Computed values

Q: What does DFT-r2SCAN give for chalcopyrite MgSiP2 [I-42d]?
A: The atomisation energy per atom is 3.81 eV/atom.

Measurements on K2Si2O5 (Cc) find a formation enthalpy of -2508.7 kJ/mol, or -2.889 eV/atom (monoclinic, 298 K).
Task: estimate the DFT-PBE result for K2Si2O5 [Cc].
Answer: formation energy from the elements -2.51 eV/atom